| Crystal | Symmetry | Case | Functional | Remark | Result |
|---|---|---|---|---|---|
| Pd5CuGa6 | Cmmm | - | DFT (PBEsol) | - | calculated energy gap 0.00 eV |
| Hg5ZnTe6 | P3m1 | neutral Hg vacancy (site 5 of 5), 48-atom cell, from the pure elements | DFT (PBEsol) | doubtful | defect formation enthalpy ΔHf 1.48 eV |